PtZn3 (Pmmn), (100) face, 6.5 Å thick film by DFT-PBEsol → DOS near EF (about ±0.2 eV) 0.366 states/eV per atom
CdIn2GeN4 (I-42m), neutral Cd vacancy defect, 32-atom host supercell by mTASK → calculated largest gap near EF 0.935 eV, calculated energy of the lowest unoccupied state relative to the highest occupied state 0.935 eV
Zr3V2Ge3 (P63/mcm), neutral vanadium vacancy defect, 32-atom host supercell by DFT-PBEsol → DOS near EF (about ±0.4 eV) 0.643 states/eV per atom
NiCu2Al (I-4m2), (100) face, 7.2 Å thick film by DFT-r2SCAN → mean nearest-neighbour distance 2.468 Å, vertical distance between the film's topmost and bottommost nuclei 5.459 Å, smallest interatomic separation 2.428 Å